Computed values

an O vacancy with 2 neighboring O replaced by 2 N, near the a-HfO2/a-InGa3Zn2O8 interface (in the amorphous InGa3Zn2O8, 0.7 Å away from interface 1) was studied in TASK (remark: one site in one model; shallow levels aren't counted; involves a charge at which two N have bonded as N2 or its anion; the defect moves or rebonds away from this site; a nearby site is lower; a lower state of another sort isn't counted; includes a wider rearrangement of the stack; a more oxidized form may be more stable), where its preferred charge state for a Fermi level at the valence band top of amorphous InGa3Zn2O8 equals 6 e.
A Se atom (in HSe; bonded to H, and to Ge of the surface) of reacted H2Se (split into HSe (on Ge) and H (on Ge)) on bare Ge(100) p(2×2) surface with tilted dimers (coverage 0.78 × 10¹⁴ cm⁻²) was studied in HSE06 ΔSCF on r2SCAN+rVV10 geometries (remark: its lab check passed, but had no case like this; its calibration, in a metal, may not carry over; other products may be lower), where its Se 3d5/2 BE (vs. E_vac of the adsorbate-free surface, one-point calibration to experiment) equals 59.01 eV.
interstitial H near the interface of GeO2 on Ge(111) (1.5 Å into the amorphous GeO2 from interface 1, bonded to 1 O at charge +1, bonded to 1 O at charge -1, Fermi level at the VBM of Ge, against H2 molecules) was studied in HISS (remark: one site in one model; not checked against measurements), where its ΔE_f, charge state +1 equals -0.38 eV.
boron interstitial at the coincident-site interface joining IrAl(110) to the Ta-terminated WC-type TaN(0001) face (solute coverage 1 atom per 1.14 nm², 9:16 coincidence cell, 5.9° rotation, TaN strained -0.4% and -4.2%) was studied in PBEsol (remark: the same calculation in r2SCAN missed its lab check; an idealized interface, with no sites tried inside the TaN; the conductor would break within itself first), where its change in Griffith work of interfacial separation per solute atom (Rice-Wang, negative if embrittling), solute on the IrAl fracture surface equals 0.13 eV.
Within transition-state theory with Eckart tunneling on PBE0-D3(BJ)//ωB97X-D3(BJ), the gas-phase reaction of tetracarbonyl(cyclopentadienyl)tantalum with CH3OH to form Ta(CH3O)(CO)4 and cyclopentadiene (remark: the same calculation in ωB97M-V missed its lab check on rates) is found to have a log₁₀ of the rate coefficient in cm³ molecule⁻¹ s⁻¹ at 100 °C in the high-pressure limit of -29.8, a log₁₀ of the rate coefficient in cm³ molecule⁻¹ s⁻¹ at 200 °C in the high-pressure limit of -26.6, a log₁₀ of the rate coefficient in cm³ molecule⁻¹ s⁻¹ at 300 °C in the high-pressure limit of -24.5 and a log₁₀ of the rate coefficient in cm³ molecule⁻¹ s⁻¹ at 400 °C in the high-pressure limit of -22.9.
Within r2SCAN, N on C's site next to interstitial N in 4H-SiC (P63mc) (in its lowest form at each charge) (remark: not checked against measurements) is found to have a relaxation volume of the defect with charge +1, electron chemical potential at the VBM of 8.4 Å³, an Ω_rel for q = +1 with E_F at the conduction-band minimum of 8.8 Å³, a linear strain dependence of the formation energy under in-plane biaxial tension on (001), defect charge +1, Fermi level pinned at the valence band edge of -291 meV/%, a dE_f/dε for uniaxial stress ∥ [100] (ε > 0 in tension, q = +1, E_F = E_VBM, min. over orientations) of -172 meV/% and a maximum strain derivative of the defect formation energy over orientations, uniaxial tension along [100], charge state +1, Fermi level at the VBM of -5 meV/%.
The band of the Si-O stretch of O bonded to Hf and Si (mixed with the Si-O stretch of OH bonded to Si; antisymmetric Hf-O stretch of O bonded to Hf and Si; the lower in wavenumber of 2 such; one mode per cell) at the reacting site after the step O-H* + O-HfBr3* → (O)2HfBr2* + HBr (earlier: HfBr4 binds at O-H and loses Br as HBr) on amorphous SiO2 with 4.1 OH per nm² (1.5 nm² cell) was studied in rev-vdW-DF2 (remark: such values missed their lab check in r2SCAN+rVV10; one small patch, and a learned potential made the glass; the product may have lower forms), where its harm. freq. equals 955 cm-1.
Within r2SCAN, an O atom (bonded to 3 In; 3.62 Å from the defect) at interstitial H (charge +1; as a hydroxyl; nearest metals In at 2.5 Å, In at 2.6 Å, Ga at 2.6 Å, Zn at 2.7 Å and In at 2.7 Å) in amorphous multicomponent oxide with In, Ga and Zn cations in a mole ratio of 2:1:3 (remark: such values missed their lab check; a learned potential made the glass) is found to have an oxygen-17 quadrupolar coupling C_Q of 5.36 MHz and an EFG tensor asymmetry of 0.60.
Within PBEsol on HSE06 geometries, the Zr_C defect in C (Fd-3m, cubic) (charge -1, spin 1/2, about D2d symmetry, nucleus: C with 3 C at 1.48 to 1.49 Å and 1 Zr at 1.93 Å, 1.93 Å from the atom with the most spin, mean of 4 alike) is found to have an isotropic ¹³C hyperfine coupling constant of -6.49 MHz, an axial component b of the carbon-13 hyperfine tensor (A∥ = a + 2b) of -0.50 MHz and a Voronoi spin population of the atom of 0.023 electrons.
Within PBEsol on r2SCAN+rVV10 geometries, an unsupported 6-cation-layer (101) slab cleaved from ferroelectric o-HfO2 (Pca21) (polar along c, F⁻ addition (positive face) paired with O-to-F exchange (negative face), 1 of each per cell, in-plane area 36 Å²) (remark: not checked against measurements; the bare film is only metastable) is found to have a reaction energy per pair of surface charges added to the bare film, consuming HF and releasing H2O (negative = favorable) of -4.085 eV.
aqueous [Zr(HPO4)(OH)(H2O)4]⁺ (pentagonal bipyramidal, singlet, ligand bound by 2 phosphoryl O, protonated at phosphoryl O; ligand, in any protonation state: phosphate) was studied in ωB97M-V/SMD//B3LYP-D4 with no outer waters, where its minimum Wiberg bond order for Zr–O(P) bonds to the ligand equals 0.55, its highest Wiberg index of the Zr–O(phosphoryl) bonds to the ligand equals 0.56, its bond order between zirconium and coordinated OH⁻ from Wiberg analysis equals 1.09, its min. Zr–O(aqua) Wiberg bond order (WBO) equals 0.32 and its Zr–H₂O Wiberg bond order (highest value) equals 0.37.
Within DD-r2SCAN, the Zn_Cu-V_O complex in cuprite (Cu2O) (lowest-energy configuration for each charge state) (remark: not checked against measurements) is found to have an algebraically smallest eigenvalue of P_ij, the elastic dipole tensor, in the -1 charge state with E_F at the valence-band edge (positive if the crystal expands) of -11.9 eV, a middle of the three eigenvalues of the elastic dipole P, charge state q = -1, Fermi level pinned at the VBM, P > 0 for expansion of -10.9 eV and a highest elastic dipole principal value for the defect with charge -1, Fermi level at the top of the valence band (expansion positive) of -9.5 eV.